When YAgZn10 (Pmmm, orthorhombic) is calculated with r2SCAN, the reflectance trough wavelength is 720 nm and the reflectance R(λ_dip) is 59 %.
When LaTh3N4 (Cmmm, orthorhombic) is calculated with r2SCAN, the reflectance trough wavelength is 500 nm and the reflectance R(λ_dip) is 7 %.
We ran r2SCAN on Sc3Ti2NbN6 (C2/m) and found that its reflectance trough wavelength is 420 nm and its reflectance R(λ_dip) is 17 %.
When YbCd (Pm-3m, cubic) is calculated with r2SCAN, the reflectance trough wavelength is 530 nm and the reflectance R(λ_dip) is 46 %.
When Hf2CuZn (Amm2, orthorhombic) is calculated with r2SCAN, the reflectance trough wavelength is 400 nm and the reflectance R(λ_dip) is 33 %.
When Cu5SnGe (P4/mmm, tetragonal) is calculated with r2SCAN, the reflectance trough wavelength is 570 nm and the reflectance R(λ_dip) is 41 %.
We ran r2SCAN on MgZrPt2 (Fm-3m, cubic) and found that its reflectance trough wavelength is 400 nm and its reflectance R(λ_dip) is 32 %.
We ran r2SCAN on Y4PtTeS2 (P2/m, monoclinic) and found that its reflectance trough wavelength is 540 nm and its reflectance R(λ_dip) is 25 %.
When V5Mo2Rh (I4/mmm, tetragonal) is calculated with r2SCAN, the reflectance trough wavelength is 460 nm and the reflectance R(λ_dip) is 55 %.
When Sc3RhPd2 (P4/mmm, tetragonal) is calculated with r2SCAN, the reflectance trough wavelength is 420 nm and the reflectance R(λ_dip) is 23 %.
When SmCuSi (P63/mmc) is calculated with r2SCAN, the reflectance trough wavelength is 460 nm and the reflectance R(λ_dip) is 28 %.
When K2Tl2Te2S (C2/m, monoclinic) is calculated with r2SCAN+rVV10, the reflectance trough wavelength is 510 nm and the reflectance R(λ_dip) is 22 %.
We ran r2SCAN on ordered Hf0.5Zr1.5Bi (Cmmm, orthorhombic) and found that its reflectance trough wavelength is 400 nm and its reflectance R(λ_dip) is 45 %.
When CaLaMgAg (P4mm, tetragonal) is calculated with r2SCAN, the reflectance trough wavelength is 450 nm and the reflectance R(λ_dip) is 51 %.
We ran r2SCAN on Cr2NiIr (P4/mmm) and found that its reflectance trough wavelength is 700 nm and its reflectance R(λ_dip) is 55 %.
When Ti4NiRu (P4/mmm, tetragonal) is calculated with r2SCAN, the reflectance trough wavelength is 390 nm and the reflectance R(λ_dip) is 53 %.
When Mg2NiIn2 (I41/amd) is calculated with r2SCAN, the reflectance trough wavelength is 390 nm and the reflectance R(λ_dip) is 63 %.
When orthorhombic Cu2GeSe3 (Imm2) is calculated with r2SCAN, the reflectance trough wavelength is 610 nm and the reflectance R(λ_dip) is 26 %.
When TiNbAuZn (Pmmm, orthorhombic) is calculated with r2SCAN, the reflectance trough wavelength is 480 nm and the reflectance R(λ_dip) is 47 %.
We ran r2SCAN on ZrNi4Sn (F-43m) and found that its reflectance trough wavelength is 670 nm and its reflectance R(λ_dip) is 57 %.
When Cu6TiVSe8 (P-4m2) is calculated with r2SCAN, the reflectance trough wavelength is 520 nm and the reflectance R(λ_dip) is 25 %.
We ran r2SCAN on Ti3Ir4Zn (Pmma, orthorhombic) and found that its reflectance trough wavelength is 700 nm and its reflectance R(λ_dip) is 52 %.
When V5Ga2C3 (R-3m, rhombohedral) is calculated with r2SCAN, the reflectance trough wavelength is 580 nm and the reflectance R(λ_dip) is 48 %.
We ran r2SCAN on Ca4ZnIn2 (R-3m) and found that its reflectance trough wavelength is 630 nm and its reflectance R(λ_dip) is 47 %.